DFT-r2SCAN run on F at the Σ5 (310)[001] symmetric tilt grain boundary in fcc Al, substituting for Al 0.9 Å from the boundary plane, one solute atom per 1.01 nm² (remark: this method missed its lab check) finished: segregation energy from its most stable form, off the lattice sites beside an empty Al site, in bulk Al (negative if bound) = -0.27 eV